First-principles data

GGA-PBE predicts that TiSiO4 (space group C2) (-1% biaxial strain in the (001) plane) (remark: doubtful) has a CBM effective mass of 4.91 m_0.
LDA gives ordered Hg0.5Zn0.5F2 (space group Cmmm, no. 65) a CBM effective mass of 0.39 m_0.
r²SCAN predicts that HfSi5Ge6 (space group P3m1) (remark: doubtful: the gap is so narrow that the bands may be inverted) has a CBM effective mass of 0.62 m_0.
GGA-PBEsol predicts that Ga5Y2N7 (space group R-3m, no. 166) has a CBM effective mass of 0.27 m_0.
GGA-PBEsol gives ordered ZnS0.75Se0.25 (space group Pm, no. 6) a CBM effective mass of 0.15 m_0.
GGA-PBEsol predicts that Li5PS4Cl2 (space group Amm2, no. 38) (biaxially strained by +1% in the (001) plane, cell otherwise fixed) has a CBM effective mass of 1.25 m_0.
r²SCAN gives NbZr2AlO8 (space group I-4, no. 82) ([001] axis strained uniaxially by -2%) a CBM effective mass of 1.39 m_0.
r²SCAN predicts that LiZn2InS4 (space group I-42m) (at 0.5 GPa) has a CBM effective mass of 0.25 m_0.
LDA predicts that AlB7N8 (space group Imm2, no. 44) (at 8 gigapascals) has a CBM effective mass of 0.87 m_0.
GGA-PBE predicts that In4Ga3P7 (space group R3m) has a CBM effective mass of 0.06 m_0.
LDA gives Al5GaP3As3 (space group P3m1, no. 156) (biaxially strained by +1% in the (0001) plane) a CBM effective mass of 0.35 m_0.
optB86b-vdW predicts that SbBN2 (space group P-3m1) (remark: doubtful) has a CBM effective mass of 0.58 m_0.
r²SCAN gives Hf2TiO6 (space group P-3m1) a CBM effective mass of 2.24 m_0.
GGA-PBEsol predicts that MnTiPb2O6 (space group Fm-3m, no. 225) (remark: not the ground state; doubtful) has a CBM effective mass of 0.68 m_0.
r²SCAN gives Na2KInF6 (space group Fm-3m) a CBM effective mass of 0.61 m_0.
LDA predicts that Al2Y5LaO12 (space group Cm, no. 8) (+2.25% [001]/[010] shear strain) has a CBM effective mass of 0.49 m_0.
GGA-PBEsol predicts that Li3AsO4 (space group Pmn21, no. 31) ([001] axis strained uniaxially by +2.4%) has a CBM effective mass of 0.60 m_0.
GGA-PBEsol predicts that AlScGaInO6 (space group Cm, no. 8) has a CBM effective mass of 0.34 m_0.
LDA predicts that BaSrTi2O6 (space group P4/mmm) (+3% biaxial strain in the (001) plane) has a CBM effective mass of 0.57 m_0.
GGA-PBEsol predicts that a sheet of Sb2O2ClBr (+2.4% uniaxial strain in its plane, at right angles to a shortest lattice vector) has a CBM effective mass of 0.26 m_0.
GGA-PBEsol predicts that AlIn2Cu3O6 (space group C2/m, no. 12) has a CBM effective mass of 0.51 m_0.
rev-vdW-DF2 gives GeTi3O8 (space group Cmmm) a CBM effective mass of 0.83 m_0.
r2SCAN+rVV10 gives ZrCdO2Br2 (space group P4mm, no. 99) a CBM effective mass of 0.42 m_0.
r²SCAN gives TiZrPb2O6 (space group P4mm, no. 99) ([100] axis strained uniaxially by +1.5%) (remark: doubtful) a CBM effective mass of 0.90 m_0.